DFT results

Calculations on MnCu4Zn [P63mc, hexagonal] with GGA-PBE yield a net magnetic moment μ of 0.64 μ_B/atom.
Calculations on zinc telluride [P63mc, hexagonal] (uniaxial strain ∥ [0001]: -0.5%) with r²SCANh yield a computed bandgap of 2.56 eV. In the lab, unstrained ZnTe (zincblende, F-43m) shows a band gap of 2.3 eV.
Calculations on W2Ta2S5Se3 [P3m1, trigonal] with PBE+D3(BJ) yield a computed bandgap of 0.00 eV.
Calculations on cubic PbZrO3 [Pm-3m] with DFT-LDA (remark: doubtful) yield a hole effective mass (harmonic mean over directions) of 1.767 m₀.